Simulation summary

Ru2BaO6 (space group P-31m) / r2SCAN / theoretical energy band gap: 0.91 eV
Be3HgTe4 (space group P63mc) / r2SCAN / theoretical energy band gap: 1.34 eV
BiSbO3 (space group P21/c) / r2SCAN / theoretical energy band gap: 2.78 eV
WTiSiO7 (space group P21) / HSE06 / theoretical energy band gap: 4.50 eV
Nb2TiS6 (space group P-3m1) / vdW-DF-cx / theoretical energy band gap: 0.00 eV
Nb4Hf3N8 (space group P63/mmc) / r2SCAN / theoretical energy band gap: 0.00 eV
Al2In3LiAs4Te2 (space group P-4m2) / HSE06 / theoretical energy band gap: 1.47 eV
MgK2Ge (space group Cmcm) / HSE06 / theoretical energy band gap: 0.21 eV
GeSi2 (space group Imma) / HSE06 / theoretical energy band gap: 1.01 eV
ordered Sr0.5Ca0.5O2 (space group C2/m) / HSE06 / theoretical energy band gap: 5.12 eV
Rb2HgH4 (space group P21/m) / r2SCAN / theoretical energy band gap: 3.59 eV
Be2MgH6 (space group Ibam) / HSE06 / theoretical energy band gap: 6.28 eV
Ta4Mg5O15 (space group P3c1) / HSE06 / theoretical energy band gap: 5.61 eV
IrRbSe2 (space group R-3m) / DD-r2SCANH with spin-orbit coupling / theoretical energy band gap: 1.91 eV
Gd7ZrTa8O32 (space group C2) / HSE06 / theoretical energy band gap: 0.71 eV
Y9ON6F5 (space group Cm) / r2SCAN / theoretical energy band gap: 0.00 eV
ScK2SbSe4 (space group R-3m) / HSE06 / theoretical energy band gap: 1.49 eV
Zr3H5 (space group C2/m) / r2SCAN / theoretical energy band gap: 0.00 eV
Rb2Ti2O5 (space group C2/m) / DD-r2SCANH with spin-orbit coupling / theoretical energy band gap: 6.67 eV
ordered W0.5Mo0.5Te2 (space group Pm) / HSE06 / theoretical energy band gap: 1.20 eV
TlBiS2 (space group P63/mmc) / HSE06 with spin-orbit coupling / theoretical energy band gap: 0.42 eV; vs experiment: TlBiS2 (R-3m): band gap = 0.4 eV
IrNiSb2 (space group P-3m1) / r2SCAN / theoretical energy band gap: 0.00 eV
Ti13Sc3C8 (space group R-3m) / r2SCAN / theoretical energy band gap: 0.00 eV
CdHg2Se3 (space group Cc) / HSE06 with spin-orbit coupling / theoretical energy band gap: 0.25 eV